{"formula": "GeS2", "sg": "No. 137", "xc": "optB88-vdW", "remark": "doubtful: it includes the strain energy of another functional's geometry", "energy relative to the I-42d structure [meV/atom]": 20.48}